First-principles data

* ordered Si0.5Ge0.25Sn0.25 (space group Pmm2): DFT-PBEsol density of states within about 0.2 eV of the Fermi energy 0.121 states/eV per atom
* delafossite ScCuO2 (space group R-3m), -1.2% uniaxial strain along [0001]: DFT (r2SCAN) lattice parameter along the a axis 3.238 Å, c 16.89 Å, theoretical density 4.563 g/cm^3, average nearest-neighbor distance ⟨dNN⟩ 1.891 Å, smallest first-neighbour distance of scandium 2.120 Å, first-shell Sc bond distance (max.) 2.120 Å; vs measured: unstrained ScCuO2 (delafossite, R-3m): a = 3.22, c = 17.099 Å
* VFe3Se4 (space group P-43m): r2SCAN+SOC (remark: doubtful) maximum atom-resolved spin moment 3.131 μ_B, largest orbital moment magnitude on any atom 0.086 μ_B
* ordered In0.5Al0.5P0.5Sb0.5 (space group P-4m2): SG4 (remark: without LO-TO splitting) ω_max(Γ) 370 cm-1
* PdPtAgGa (space group I4/mmm), -2% biaxial strain in the (001) plane: DFT-PBEsol calculated band-gap energy 0.00 eV
* CaZnMg2O4 (space group Pmm2): DFT-PBEsol highest Γ-point phonon frequency of the simulation cell 560.3 cm-1, ΔE_mix vs. Pmmn CaMgO2 and Pmmn ZnMgO2 27.05 meV/atom
* InSe (space group Pnnm): PBEsol+D3(BJ) calculated direct gap Eg,dir 1.224 eV; vs measured: InSe (rhombohedral, R3m): smallest direct gap 1.35 eV
* Hf2ZrVN4 (space group P-6m2), fixed Hf2ZrTiN4 cell: DFT (r2SCAN) density of states within about 0.2 eV of the Fermi energy 0.577 states/eV per atom
* RuIr3Ga4 (space group Im-3m): PET-OMAD-S (machine-learned potential) formation energy -0.42 eV/atom
* Ca2N2F (space group C2/c), biaxially strained by +1% in the (001) plane: PET-OMat-S (machine-learned potential) lowest ω_opt(Γ) (< 0 if imaginary) 129.8 cm-1
* ordered BeMgSe0.5Te1.5 (space group P-4m2): vdW-DF3-opt1 calculated band-gap energy 2.00 eV
* YSeO3F (space group P21/m), ε_[100] = +1.5%, uniaxial: DFT-PBEsol (remark: without LO-TO splitting) ω_max(Γ) 838 cm-1